Simulation summary

rev-vdW-DF2//r2SCAN+rVV10 run on hydroxylated bixbyite In2O3(111) (3.4 bridging OH/nm²) after adsorption of 4.5 HCl/nm², reaction HCl(g) → HCl(surface, split or whole), 1.78 nm² slab cell (remark: not checked against measurements; a rebuilt layer, which a real surface needn't reach) finished: mean reaction energy between zero coverage and this coverage = -1.38 eV, mean differential reaction energy over the coverage step from 3.4 per nm² to this coverage = -1.10 eV
r2SCAN-D4//ωB97X-D3(BJ) run on gaseous 1-C6H12, name: 1-hexene finished: adiabatic IP = 8.82 eV